DFT results

reaction Hf(cyclo[C(CH2)CHCHCHCH])* → Hf* + cyclo[C(CH2)CHCHCHCH]* on Si-terminated HfSi(210) (axes b < c < a)
functional: rev-vdW-DF2
hafnium-carbon distance in the activated complex (bond being broken): 3.55 Å
transition-state imaginary-mode wavenumber with immobile slab atoms, sign dropped: 41 cm⁻¹
transition-state net Bader charge of the adsorbate: -0.61 e
zero-point vibrational energy correction to the forward reaction barrier: -0.06 eV